Computed values

Calculations on a substitutional Ca impurity at the Si site in 3C-SiC (defect charge +1, spin magnetic moment 3 μ_B) with DFT (r2SCAN) yield a Ca self-force constant along the softest principal axis of 11.6 eV/Å², an intermediate principal value of the onsite force-constant tensor Φ_ii of the calcium atom of 11.6 eV/Å² and a Ca self-force constant along the stiffest principal axis of 11.7 eV/Å².
Calculations on a substitutional Ca impurity at the Al site in AlN (net charge -1 e) with hybrid DFT (HSE06) yield a Ca self-force constant along the softest principal axis of 14.7 eV/Å², an intermediate principal value of the onsite force-constant tensor Φ_ii of the calcium atom of 17.9 eV/Å² and a Ca self-force constant along the stiffest principal axis of 17.9 eV/Å².